First-principles data

We ran DFT (PBE) on ordered In0.25Ga0.75N (Cm) and found that its minimum distance from Ga to its nearest neighbors is 1.940 Å and its longest Ga bond length in the first coordination shell is 2.042 Å.